Calculated properties

| compound | symmetry | system | experimental value | functional | remark | surface formation energy [J m-2] |
|---|---|---|---|---|---|---|
| (0001) MoV4 surface | R-3m | 13.0 Å film | - | HSE12s | doubtful: it includes the strain energy of another functional's geometry | 3.2 |
| (100) Zn2SrGe2 surface | P4/nmm | 6.5 Å film | - | HSE12s | doubtful: it includes the strain energy of another functional's geometry | 0.8 |
| (010) GaHf5 surface | Cmmm | 6.5 Å film | - | r2SCAN+SOC | doubtful: it includes the strain energy of another functional's geometry | 2.1 |
| (100) AlZnNO surface | Pca2_1 | 5.5 Å film | - | r²SCAN | - | 1.5 |
| Ti4CSb2 | I4/mmm | (001) surface, 14.0 Å film | - | HSE | doubtful: it includes the strain energy of another functional's geometry | 0.7 |
| BaAg2BSe4 | I-42m | (100) surface, 13.6 Å film | - | r²SCAN | - | 0.4 |
| Yb3Co | Pnma | (100) surface, 7.1 Å film | - | HSE | doubtful: it includes the strain energy of another functional's geometry | 0.6 |
| (001) Al2GaInO6 surface | C2/c | 5.2 Å film | - | GGA-PBEsol | - | 1.1 |
| (0001) AlGa8Pd6 surface | R-3 | 10.3 Å film | - | HSE | doubtful: it includes the strain energy of another functional's geometry | 1.3 |
| (100) BiIn surface | P4/nmm | 4.9 Å film | - | SevenNet-l3i5 (machine-learned potential) | - | 0.3 |
| (010) InCu3Ag2 surface | Cm | 4.6 Å film | - | r²SCAN | - | 1.2 |
| (110) Ni3La2 surface | Cmce | 8.8 Å film | - | r²SCAN | doubtful: it includes the strain energy of another functional's geometry | 1.1 |
| (010) Al2CaO4 surface | P2_1/m | 5.7 Å film | - | DFT-LDA | doubtful: it includes the strain energy of another functional's geometry | 1.5 |
| AgHg2AlSe4 | I-42m | (100) surface, 6.0 Å film | - | PBEsol+D3 | doubtful: it includes the strain energy of another functional's geometry | 0.6 |
| HfZrN2 | C2/m | (010) surface, 7.9 Å film | - | GGA-PBEsol | - | 2.8 |
| anatase (TiO2) | - | (101)-oriented surface, 14.0 Å film | TiO2 (anatase, I41/amd): mean surface energy = 0.7 J/m² | r2SCAN+D3(BJ)-ATM | - | 0.8 |
| (101) Al4CuMo surface | P4/mmm | 10.1 Å film | - | HISS | doubtful: it includes the strain energy of another functional's geometry | 1.4 |
| (010) In5PAs4 surface | Imm2 | 10.7 Å film | - | PET-MAD-S 1.6 (machine-learned potential) | - | 0.6 |
| SrZn2Sn2 | P21/m | (100) surface, 4.7 Å film | - | GGA-PBEsol | - | 0.7 |
| (010) ZrHf3C2N2 surface | C2/m | 6.5 Å film | - | GGA-PBEsol | - | 3.4 |
| (100) Nb5Ta4 surface | I4/mmm | 4.9 Å film | - | GGA-PBEsol | - | 2.6 |
| (100) GaNi4Pt4 surface | I4/mmm | 7.8 Å film | - | r²SCAN | doubtful | 2.3 |
| (001) CdK2GeSe4 surface | I-42m | 10.2 Å film | - | GGA-PBEsol | - | 0.7 |
| (11-20) NiRu3Mo2 surface | P3m1 | 8.1 Å film | - | HSE12s | doubtful: it includes the strain energy of another functional's geometry | 2.8 |
| (001) LiPoO2Br surface | P2_1/m | 14.3 Å film | - | r2SCAN+D3(BJ)-ATM | - | 0.9 |
| (11-20) ZnSe surface | R3m | 6.0 Å film | ZnSe (F-43m): surface energy = 0.6 J/m² ((110) face, fracture energy, fracture experiments) | GGA-PBEsol | - | 0.4 |
| (010) SnAuCa4N2 surface | Amm2 | 7.0 Å film | - | r²SCAN | - | 1.1 |
| BaVAsO6 | P312 | (11-20) surface, 7.5 Å film | - | r²SCAN | - | 0.5 |
| (100) AgMgSr surface | P4/nmm | 4.5 Å film | - | HSE | doubtful: it includes the strain energy of another functional's geometry | 0.6 |
| YNi2Ga | P63/mmc | (10-10) surface, 10.6 Å film | - | HSE | doubtful: it includes the strain energy of another functional's geometry | 1.9 |
| AgAlO2 | Pna21 | (100) surface, 8.0 Å film | - | HISS+SOC | doubtful: it includes the strain energy of another functional's geometry | 1.2 |
| (101) Al5Cu4Ni surface | P4/mmm | 5.8 Å film | - | GGA-PBEsol | - | 1.7 |